Simulation summary

* Cu2MgSiTeSe3 (space group Cm): DFT-r2SCAN formation energy per atom -0.6 eV atom⁻¹
* Mo4Ti12N15 (space group P-3m1): DFT-r2SCAN net magnetic moment μ 0.0 Bohr magnetons per atom
* tantalum digermanide(11-21) surface (space group P6222): RPBE (remark: on (11−21), nearest to Ta) DFT-RPBE N2 dissociation barrier starting from the gas-phase molecule 1.07 eV, activation barrier E_a for N2(ads) dissociation calculated with the RPBE functional 1.75 eV, N2 dissociation TS energy (RPBE) 1.07 eV
* GeSi2O6 (space group Pnma): r2SCAN+rVV10 splitting between the lowest and next conduction bands at the conduction band minimum 0.14 eV, minimum VB1–VB2 splitting over states near the VBM 0.00 eV, smallest principal effective mass of holes 1.24 m_e, effective hole mass m_h* along the direction of largest mass 3.92 m_e, depth of the highest opposite-spin valence state below the valence band maximum 0.00 eV, VB1–VB2 splitting at the VBM 0.06 eV
* Y2Ru2O7 (space group Fd-3m): DFT-HSE06 computed direct band gap 1.79 eV
* GaPtIr2MgGe (space group Pnma): DFT-r2SCAN net magnetic moment μ 0.0 Bohr magnetons per atom
* Mg38GeO40 (space group P2/m): DFT-r2SCAN modulus of rigidity (G) 129 GPa, E-modulus 306 GPa
* AgScHfSe4 (space group P4122), (110) surface: DFT-r2SCAN E_vac − E_VBM 5.7 eV
* Pt3Si (space group Pnma): DFT-PBEsol crystal density 17.45 g/cm^3, energy above the convex hull of competing phases 35 meV per atom, DOS at the Fermi level 0.18 per eV per atom [expt.: density 17.19 g/cm³ (β, CFe3 type)]
* Pd6Ge2Bi(11-22) surface (space group P-62c): DFT-r2SCAN (remark: on the PdGe side of (11−22), next to Pd) r2SCAN activation energy for dissociation of adsorbed H2 0.08 eV, H2 dissociated-state energy with the fragments next to each other (r2SCAN meta-GGA) -0.62 eV, r2SCAN transition-state energy for H2 dissociation -0.25 eV
* Hf3Y5N8 (space group R-3m): DFT-r2SCAN crystal density 8.54 g/cm^3, energy above the convex hull of competing phases 7 meV per atom, atomisation energy per atom 6.85 eV atom⁻¹, DOS at the Fermi level 0.20 per eV per atom
* Mn2Bi3SbSeS7(0 0 1) surface (space group Cm): r2SCAN+rVV10 surface energy per unit area 0.3 J/m2
* silver orthovanadate(1 1 0) surface (space group P-43n): DFT-r2SCAN surface energy per unit area 0.5 J/m2
* NaCr4Ru(CO)20(C2HNF2)3(CN)F2 (space group P1): r2SCAN+rVV10 max. atomic moment 2.25 Bohr magnetons, μ_0M 0.05 T
* Sr2ErNbO6 (space group C2/m): DFT-HSE06 (remark: 4f levels left out) computed direct band gap 4.87 eV, computed band gap including spin-orbit coupling 4.78 eV
* Dy2O4 (space group C2/m): DFT-r2SCAN bulk modulus 156 GPa